compound & symmetry & case & functional & heat of solution of selenium on the nitrogen sublattice [eV] & solution energy of Se on the N site at saturation [eV] & ΔV per Se-for-N substitution [Å³] \\
\hline
Hf4GaN2 & Cmcm & dilute Se solute & r²SCAN & -0.05 & 2.25 & 17.6 \\